When the (100) ordered Si0.5Ge0.25Sn0.25 surface (Fmm2) (H-capped slab of thickness 12.1 Å) is calculated with DFT-HSE06, the theoretical band gap is 1.1 eV. We ran DFT-HSE06 on the (11-20) SnPb4SSe4 surface (R3m) (slab thickness = 4.3 Å) and found that its theoretical band gap is 2.0 eV. When ordered Co3Al1.5Ga2.5 (Pm) is calculated with DFT-HSE06, the theoretical band gap is 0.0 eV. When the (001) Si surface (P2_1/m) (H-capped slab of thickness 15.7 Å) is calculated with HISS, the theoretical band gap is 1.2 eV. Experimentally, bulk Si (Fd-3m) has a band gap of 1.1 eV (bulk). When the (11-20) surface of CdZn3Se3Te (P3m1) (6.2 Å film) is calculated with HISS, the theoretical band gap is 3.1 eV. When a sheet of BiSF (Pnma) (3 layers) is calculated with r2SCAN+D3(BJ), the theoretical band gap is 2.2 eV. We ran DFT-r2SCAN on CoCu2Ba2O2SeS (Cmmm) (remark: doubtful: the cell isn't fully relaxed) and found that its theoretical band gap is 0.0 eV. When a (110)-oriented slab of Fe4Ge (~9 Å thick, outermost Fe replaced by Os) is calculated with DFT-HSE06, the theoretical band gap is 0.0 eV. When Lu6Zn5Si (Cmmm) is calculated with DFT-r2SCAN, the theoretical band gap is 0.0 eV. When the (001) surface of Ta8Nb3 (C2/m) (10.9 Å film) is calculated with HISS, the theoretical band gap is 0.0 eV. We ran DFT (LDA) on the (11-20) BaSbAs surface (P3m1) (slab thickness = 7.2 Å) and found that its theoretical band gap is 0.0 eV. When SiSe (Cmc21) is calculated with DFT (LDA), the theoretical band gap is 0.4 eV. We ran HSEsol on the (001) CoHfSi2 surface (Cmcm) (slab thickness = 5.8 Å) and found that its theoretical band gap is 0.0 eV. We ran r2SCAN+D4 on the (010) InAgMg2S4 surface (Cm) (slab thickness = 4.1 Å) and found that its theoretical band gap is 2.5 eV. We ran DFT-HSE06 on the (110) Zn2CuTa surface (P4mm) (slab thickness = 4.0 Å) and found that its theoretical band gap is 0.0 eV. When Zn3Al3As2PS3 (Cm) is calculated with DD-RSH-CAM, the theoretical band gap is 2.8 eV. We ran DFT-r2SCAN on the (11-20) Ga2RuCa surface (R-3m) (slab thickness = 4.2 Å) and found that its theoretical band gap is 0.0 eV. When the (100) GaNiV4 surface (Cmmm) (slab thickness = 3.9 Å) is calculated with r2SCAN+rVV10, the theoretical band gap is 0.0 eV. When the (10-10) Al6Zn2Rh surface (P-62m) (slab thickness = 6.1 Å) is calculated with DFT-HSE06, the theoretical band gap is 0.0 eV. We ran SG4 on the (10-10) Cu6Y2Ca surface (P6/mmm) (slab thickness = 6.3 Å) and found that its theoretical band gap is 0.0 eV. When the (11-20) NiCsBr3 surface (P6_3/mmc) (slab thickness = 11.1 Å) is calculated with HISS, the theoretical band gap is 3.7 eV. We ran HISS on the (001) surface of Fr5HF4 (I4/m) (6.1 Å film) and found that its theoretical band gap is 3.6 eV. When the (100) Al4InPSb4 surface (I-4) (slab thickness = 9.6 Å) is calculated with DFT-PBEsol, the theoretical band gap is 0.7 eV. We ran DFT-HSE06 on the (100) SnAu2Ba2 surface (Immm) (slab thickness = 4.8 Å) and found that its theoretical band gap is 0.4 eV. When ZrK2F6 (C2/c) is calculated with r2SCAN+SOC, the theoretical band gap is 6.4 eV. We ran HISS on NiCo2TiSi2 (Pmn2_1) and found that its theoretical band gap is 0.0 eV. We ran DFT-HSE06 on the (110) CuAuPd4 surface (P4/mmm) (slab thickness = 11.7 Å) and found that its theoretical band gap is 0.0 eV. When SnIn3AgAu3 (Pmm2) is calculated with optB88-vdW, the theoretical band gap is 0.0 eV. We ran DFT-HSE06 on the (11-20) IrCuK2H6 surface (P-3m1) (slab thickness = 8.4 Å) and found that its theoretical band gap is 2.4 eV. When the (010) In6Mg5Sr surface (Cmmm) (slab thickness = 21.2 Å) is calculated with DFT-PBEsol, the theoretical band gap is 0.0 eV. We ran DFT-HSE06 on the (001) Cr2Hf3N5 surface (I4/mmm) (slab thickness = 10.9 Å) and found that its theoretical band gap is 0.0 eV. We ran DFT-r2SCAN on a (11-20)-oriented slab of Ni2Pt2CoSi4 (~8 Å thick, outermost Co replaced by Mo) and found that its theoretical band gap is 0.0 eV.